Simulation summary

Task: estimate the PBE result for SrPbS2O6 in Pm, #6.
Answer: average distance between Pb and its 9 nearest neighbours 2.772 Å and average distance between Sr and its 9 nearest neighbours 2.745 Å